DFT results

At the r2SCAN meta-GGA level, the tantalum niobium sulfide TaNb4S4 (space group Pm, No. 6) shows a formation enthalpy of -0.93 eV/atom.

At the r2SCAN+rVV10 level, SnCa2GeTe4 (space group R3m, No. 160) shows a formation enthalpy of -1.00 eV/atom.

At the r2SCAN meta-GGA level, YCo (space group P63/mmc) shows a formation enthalpy of -0.12 eV/atom.

At the r2SCAN+rVV10 level, SnSbSe2S2 (space group P-3m1) shows a formation enthalpy of -0.33 eV/atom.

At the r2SCAN meta-GGA level, Pt7Ti6Ge3As4 (space group R3, No. 146) shows a formation enthalpy of -0.88 eV/atom.

At the r2SCANh level, LaSmO3 (space group P-3m1) shows a formation enthalpy of -3.72 eV/atom.

At the HSE06 hybrid DFT level, Zn35Pd2O39 (space group P3) shows a formation enthalpy of -1.40 eV/atom.

As measured, BaSO4 (Pnma) has a formation enthalpy of -2.531 eV/atom (barite, 298 K). According to r2SCAN meta-GGA, BaSO4 (barium sulphate) (space group Pnma, No. 62) has a formation enthalpy of -2.45 eV/atom.

According to r2SCAN meta-GGA, the magnesium molybdenum selenide MgMo6Se8 (space group P-1, No. 2) has a formation enthalpy of -0.70 eV/atom.

According to r2SCAN+rVV10, Zr2MgTbNaB5 (space group P-3, No. 147) has a formation enthalpy of -0.73 eV/atom.

According to r2SCAN+U+rVV10, Mo2O5F2 (space group P1, No. 1) has a formation enthalpy of -2.04 eV/atom.

At the r2SCAN meta-GGA level, Ba2Ag2Te3 (space group C2/m) shows a formation enthalpy of -1.25 eV/atom.

At the r2SCAN+rVV10 level, TlInS2-III (space group P63/mmc) shows a formation enthalpy of -0.71 eV/atom.

According to HSE06+D3, WSeS (tungsten sulfide selenide) (space group P-3m1, No. 164) has a formation enthalpy of -0.76 eV/atom.

At the r2SCAN+U level, W9PoO30 (space group P-1, No. 2) shows a formation enthalpy of -2.00 eV/atom.

According to r2SCAN+rVV10, the bismuth telluride Bi5Te6 (space group Cm, No. 8) has a formation enthalpy of -0.17 eV/atom.